Calculated properties

A Li–S defect pair (Li_Ga–S_N) in α-GaN was studied in HSE06 hybrid DFT, where its E_bind (Fermi level at the valence band maximum, positive if bound) equals 1.03 eV, its E_bind (Fermi level in the middle of the gap, positive if bound) equals 1.71 eV, its E_bind (Fermi level at the conduction band minimum, positive if bound) equals 1.71 eV and its E_bind (neutral pair from neutral constituents, positive if bound) equals 3.93 eV.

Within r2SCAN with HSE06 band edges, a substitutional Sb impurity at the Sn site in ordered Sn0.25Ge0.75O2 in Immm, #71 (remark: further charges may be stable) is found to have an E(+/0) - E_VBM of 3.26 eV and an E_CBM - E(+/0) of 0.02 eV.

ordered ZnSe0.25S0.75(110) surface in P-43m, #215 (top layer Zn2SeS, then Zn2S2, from the bulk band edges) was studied in r2SCAN meta-GGA, where its electron affinity equals 3.9 eV.

Within r2SCAN with HSE06 band edges, the H interstitial in chalcopyrite CuBSe2 (at the chemical potential limit most favorable to the defect) is found to have a formation energy ΔE_f with the Fermi level at the center of the bandgap of 1.35 eV.

Within r2SCAN meta-GGA, a randomly substituted solid solution of AlxMn1−xAs (x = 0.867) in F-43m, #216 is found to have a ΔE_mix of 22.6 meV per atom, a solid-solution interaction parameter W of 0.391 eV per shared site, a total spin moment per atom of 0.27 Bohr magnetons per atom, a D_calc of 3.82 g/cm^3 and an excess volume relative to Vegard's law of 0.1 %.

Within r2SCAN+rVV10, HfP2S6 in R3, #146 is found to have a formation energy per atom of -0.8 eV per atom.

Within HSE06 hybrid DFT, InAl4S7(100) surface in Pmn21, #31 (top layer InS, then AlS2, from the bulk band edges) is found to have an ionisation energy of 6.4 eV.

Within r2SCAN meta-GGA, Mg5Pd10Si16(111) surface in F-43m, #216 (top layer MgSi6, then Mg) is found to have an E_vac − E_F of 4.0 eV.

Within HSE06 hybrid DFT, a Zn vacancy in ZnAlPSe in R3m, #160 (remark: further charges may be stable) is found to have an E(-/2-) - E_VBM of 1.32 eV and an E_CBM - E(-/2-) of 1.59 eV.

Sr2CoRhO5(010) surface in Cmc21, #36 (top layer half a plane of O, then Co) was studied in r2SCAN+U, where its theoretical surface gap equals 0.91 eV.

One silver and one aluminum atom with their lattice sites swapped in ordered AgAlSe0.5S1.5 in C2, #5 (charge: 0) was studied in r2SCAN meta-GGA, where its formation energy of a close antisite pair equals 1.91 eV.

NZP-type SrZr4(PO4)6(0001) surface (top layer Zr, then 3 O, from the bulk band edges) was studied in r2SCAN meta-GGA, where its ionisation energy equals 8.7 eV.

A substitutional N impurity at the Te site in stannite Cu2CdSnTe4 (at the chemical potential limit most favorable to the defect) was studied in r2SCAN+rVV10 with HSE06 band edges, where its formation energy at the VBM for charge state 0 equals 3.31 eV and its formation energy at the VBM for charge state -1 equals 3.34 eV.

A Se vacancy in Mg3Se2S in Cc, #9 (4a (0.38, 0.08, 0.13)) was studied in r2SCAN+rVV10 with HSE06 band edges, where its PL band width W(300 K) for hole capture by the +1 state equals 0.62 eV.

Within HSE06 hybrid DFT, interstitial H in Ca3HfZr2N6 in C2/m is found to have an E(+/0) - E_VBM of 1.41 eV and an E_CBM - E(+/0) of 0.00 eV.

Within r2SCAN+rVV10 with HSE06 band edges, a Te vacancy in AgAl3As2Te2 in P-4m2, #115 (remark: further charges may be stable) is found to have an E(0/-) - E_VBM of 0.75 eV, an E_CBM - E(0/-) of 0.78 eV, an E(-/2-) - E_VBM of 1.35 eV and an E_CBM - E(-/2-) of 0.19 eV.